{"compound": "reaction MoH(Cp)* → Mo(Cp)* + H* on Si-terminated tetragonal MoSi2(112)", "method": "r2SCAN+rVV10//rev-vdW-DF2", "remark": "the same calculation in rev-vdW-DF2 missed its lab check", "activation energy from the adsorbed reactant [eV]": 0.08}